Simulation summary

IrBaF6 (space group R-3m)
functional: r2SCAN
remark: doubtful: the run may have ended in a false, metastable or unconverged electronic or spin state
D(E) averaged from about 0.4 eV below to about 0.4 eV above EF: 0.471 states/eV per atom
spin polarisation of the electronic states near the Fermi level: -89.58 %

SnWS4 (space group Cm), Ta on the W site, 1 of 6 replaced
functional: rev-vdW-DF2
D(E) averaged from about 0.4 eV below to about 0.4 eV above EF: 0.401 states/eV per atom

Cu2AgI2Br2 (space group Cmm2)
functional: HSE06
D(E) averaged from about 0.4 eV below to about 0.4 eV above EF: 0.539 states/eV per atom

Sn3TiS6Te2 (space group P3m1), neutral interstitial Te, supercell of 36 atoms
functional: r2SCAN+D3(BJ)
remark: doubtful: the cells may differ in a second way, such as a distortion that only some of them made, so their differences needn't come from the stated change
D(E) averaged from about 0.4 eV below to about 0.4 eV above EF: 0.355 states/eV per atom

Nb2SSeTe2 (space group P3m1)
functional: rev-vdW-DF2
remark: doubtful: the cell's symmetry or starting geometry may have kept it from a lower structure
D(E) averaged from about 0.4 eV below to about 0.4 eV above EF: 0.726 states/eV per atom

In5N3P2 (space group Cm)
functional: BEEF-vdW
D(E) averaged from about 0.4 eV below to about 0.4 eV above EF: 0.089 states/eV per atom

PtIn2 (space group Fm-3m), Cd substituting for Pt, 12.5% Cd
functional: r2SCAN
D(E) averaged from about 0.4 eV below to about 0.4 eV above EF: 0.387 states/eV per atom

Ca2Ir5B4 (space group Fmmm), neutral Ir vacancy (site 3 of 3), 44-atom cell
functional: PBEsol
D(E) averaged from about 0.4 eV below to about 0.4 eV above EF: 0.328 states/eV per atom